Computed values

CuNb2S6 in C2/m / r²SCAN+rVV10 / mean Bader basin volume (Cu): 12.5 Å³ / mean Bader basin volume (Nb): 11.8 Å³ / mean Bader basin volume (S): 23.0 Å³
Mg2TiCo5B2 in P4/mbm / r²SCAN / mean Bader basin volume (Mg): 5.0 Å³ / mean Bader basin volume (Ti): 9.5 Å³ / mean Bader basin volume (Co): 14.3 Å³ / mean Bader basin volume (B): 8.4 Å³